formula & system & theory & remark & result \\
\hline
aqueous complexation of [B(C2H3O2)(OH)2] by C2H4O2 to produce [B(C2H3O2)2(OH)(H2O)] & ligand, in any protonation state: acetate & PBE0-D3(BJ)/SMD//B3LYP-D4 with no outer waters & not checked against measurements, and ωB97M-V/SMD's mean absolute error on binding constants is 9.3 log units & log10 equilibrium constant (25 °C) -7.1 \\
equilibrium in water between reactants [VO2(C2H4O2)(H2O)3]⁺ + C2H4O2 and products [VO2(C2H4O2)2(H2O)2]⁺ + H2O & ligand, in any protonation state: acetate & ωB97M-V/SMD//B3LYP-D4 with no outer waters & not checked against measurements, and ωB97M-V/SMD's mean absolute error on binding constants is 9.3 log units & log10 equilibrium constant (25 °C) -2.5; ΔG° of reaction at 25 °C 14.4 kJ mol⁻¹ \\
the aqueous equilibrium [TeF3(OH)] + HF ⇌ [TeF4(H2O)] & - & DLPNO-CCSD(T)/CBS//B3LYP-D4 plus ωB97M-V/SMD solvation with no outer waters & not checked against measurements, and ωB97M-V/SMD's mean absolute error on binding constants is 9.3 log units & log10 equilibrium constant (25 °C) -0.9 \\
ligand-exchange equilibrium [MoO2(C2O4)(OH)(H2O)]⁻ + C2H2O4 ⇌ [MoO2(C2H2O4)(C2O4)(OH)]⁻ + H2O in water & ligand, in any protonation state: oxalate & r²SCAN-D4/SMD//B3LYP-D4 with no outer waters & not checked against measurements, and ωB97M-V/SMD's mean absolute error on binding constants is 9.3 log units & log10 equilibrium constant (25 °C) -1.8 \\
the aqueous equilibrium [Hf(OH)4(H2O)2] + C4H7NO4 ⇌ [Hf(C4H5NO4)(OH)2(H2O)3] + H2O & ligand, in any protonation state: iminodiacetate & r²SCAN-D4/SMD//B3LYP-D4 with no outer waters & not checked against measurements, and ωB97M-V/SMD's mean absolute error on binding constants is 9.3 log units & log10 equilibrium constant (25 °C) 10.0 \\
formation of [Sn(C6H4O2)(OH)4]²⁻ and 2 H2O from [Sn(OH)6]²⁻ and C6H6O2 in aqueous solution & ligand, in any protonation state: catecholate & PBE0-D3(BJ)/SMD//B3LYP-D4 with 12 explicit outer waters & not checked against measurements, and ωB97M-V/SMD's mean absolute error on binding constants is 2.5 log units & log10 equilibrium constant (25 °C) 11.1 \\